According to PBEsol, rock-salt MgO:Nb,Li with 1 Nb_Mg and 3 Li_Mg in 16 formula units (lowest arrangement found, stress-free, space group Fmm2, pseudocubic axes a ≤ b ≤ c) (remark: not checked against measurements; includes local shifts around the defects) has a mean Mg polar displacement along the a axis of 0.000 Å, a mean Mg polar displacement along the b axis of 0.006 Å, a mean Mg polar displacement along the c axis of 0.006 Å and a point-charge polarization with formal ionic charges of 1.2 μC/cm².